Computed values

We ran r2SCAN on r2SCAN+rVV10 geometries on a P atom (bonded to 5 F, and to O of the surface) of intact adsorbed PF5 on α-cristobalite SiO2(101) with 4.9 single silanols per nm² (coverage 0.61 per nm²) (remark: at best metastable, as a reacted form is lower) and found that its P Bader charge (ground state) is 3.86 e, its q_Bader(P) with the core hole (hole charge included) is 3.67 e and its Bader electrons gained by the adsorbate upon core-hole creation (overestimates the charge transfer) is 0.26.

When the Sb_In defect in zinc-blende InP (F-43m) (charge 0, atom: P with 3 In at 2.57 Å and 1 Sb at 2.65 Å, 2.7 Å from the defect) is calculated with r²SCAN, the net Bader charge on P in the ground state is -0.81 e and the change in P Bader charge relative to the perfect crystal is 0.01 e.